Calculations on MgCuO2 in R-3m with DFT-PBEsol yield a total DOS at the Fermi energy of 0.929 states/eV per atom, an average vF of 1.281 10⁵ m/s, a spin polarization around the Fermi energy of -100 % and a maximum site-projected spin moment of 0.613 μB.

With DFT (LDA), we obtain for beta-LiAl in Fd-3m a cell volume per atom of 15.3 Å³/atom.